First-principles data

PET-MAD-S 1.6 (machine-learned potential) predicts that a nanosheet of GaTlTeS (R3m, No. 160) (2L) (remark: doubtful: it includes the strain energy of another functional's geometry) has a cleaving energy of 0.1 J/m².
PBE+D3 predicts that a sheet of Sb4SeS5 (Cm) (3 layers) has a cleaving energy of 0.3 J/m².
PBE+D3(BJ) predicts that a nanosheet of MoW2S5Se (Cm, No. 8) (1 monolayer) has a cleaving energy of 0.5 J/m².
LDA predicts that a nanosheet of 4H-tin disulfide (1 monolayer) has a cleaving energy of 0.2 J/m².
PET-OMAD-S+D3(BJ) (machine-learned potential) gives a nanosheet of cadmium chloride (CdCl2) (R-3m, No. 166) (2L) a cleaving energy of 0.3 J/m².
PET-MAD-S 1.6 (machine-learned potential) gives a nanosheet of SnTiSe4 (P2/m, No. 10) (4L) (remark: doubtful: it includes the strain energy of another functional's geometry) a cleaving energy of 0.1 J/m².
r2SCAN+D3(BJ) gives a nanosheet of MoTaS4 (C2/m, No. 12) (2L) a cleaving energy of 0.5 J/m².
PBE+D3(BJ) predicts that a nanosheet of TaSeS (R3m, No. 160) (2L) has a cleaving energy of 0.6 J/m².
PBE+D3(BJ) gives a sheet of TiVSe2Te2 (Pm) (2 layers) a cleaving energy of 0.6 J/m².
PBE+D3(BJ) gives a sheet of BiSbSTe2 (R3m) (1 layer) a cleaving energy of 0.5 J/m².
PBE+D3(BJ) predicts that a nanosheet of MoAsBr (R3m, No. 160) (4L) has a cleaving energy of 1.0 J/m².
PET-OMAD-S+D3(BJ) (machine-learned potential) gives a nanosheet of BiSbSe2I2 (Pmc2_1, No. 26) (1 monolayer) a cleaving energy of 0.9 J/m².
PET-OMat-S+D3(BJ) (machine-learned potential) gives a nanosheet of Pt2HfSSe5 (Cm, No. 8) (1 monolayer) a cleaving energy of 0.5 J/m².
PBE+D3(BJ) gives a nanosheet of Hf4Se3S5 (Cm, No. 8) (2L) a cleaving energy of 0.5 J/m².
PBE+D3(BJ) predicts that a nanosheet of ReMoS4 (Cm, No. 8) (2L) has a cleaving energy of 0.6 J/m².
r2SCAN+D3(BJ) gives a nanosheet of GeSSe (P3m1, No. 156) (3L) a cleaving energy of 0.3 J/m².
r2SCAN+rVV10 gives a nanosheet of Pt2SnS6 (P-31m, No. 162) (1 monolayer) a cleaving energy of 0.3 J/m².
PET-OMat-S+D3(BJ) (machine-learned potential) gives a sheet of GeS2 (P42/nmc) (1 layer) a cleaving energy of 0.3 J/m².
PBE+D3(BJ) gives a nanosheet of SnZrSe4 (C2/m, No. 12) (4L) a cleaving energy of 0.4 J/m².
PET-OMat-S+D3(BJ) (machine-learned potential) gives a sheet of rhombohedral SbI3 (R-3) (2 layers) a cleaving energy of 0.2 J/m².
PBE+D3(BJ) gives a sheet of AgNO2 (Imm2) (1 layer) a cleaving energy of 0.4 J/m².
LDA predicts that a nanosheet of yttrium oxyiodide (YOI) (P4/nmm, No. 129) (2L) has a cleaving energy of 0.2 J/m².
rev-vdW-DF2 predicts that a nanosheet of orthorhombic germanium monosulfide (Pnma, No. 62) (3L) has a cleaving energy of 0.5 J/m².
PET-OMat-S+D3(BJ) (machine-learned potential) gives a nanosheet of BiSbSe3 (R3m, No. 160) (3L) a cleaving energy of 0.4 J/m².
MACE-MPA-0+D3(BJ) (machine-learned potential) predicts that a nanosheet of Sn2TiS4Se2 (Cm, No. 8) (2L) has a cleaving energy of 0.5 J/m².
SevenNet-0+D3(BJ) (machine-learned potential) predicts that a nanosheet of PtSnS2Se2 (C2/m, No. 12) (2L) has a cleaving energy of 0.4 J/m².
PBE+D3(BJ) gives a nanosheet of SnNbS4 (P2/m, No. 10) (4L) a cleaving energy of 0.4 J/m².
LDA predicts that a nanosheet of r-boron nitride (1 monolayer) has a cleaving energy of 0.2 J/m².
PBE+D3(BJ) gives a nanosheet of Ge5SiP6 (Cm, No. 8) (1 monolayer) a cleaving energy of 0.5 J/m².
LDA predicts that a nanosheet of SnGeS4 (I4_1/a, No. 88) (2L) has a cleaving energy of 0.2 J/m².
PBE+D3(BJ) predicts that a nanosheet of ZnSiCS (R3m, No. 160) (5L) has a cleaving energy of 0.5 J/m².
SevenNet-0+D3(BJ) (machine-learned potential) gives a nanosheet of monoclinic indium monoselenide (C2/m, No. 12) (2L) a cleaving energy of 0.5 J/m².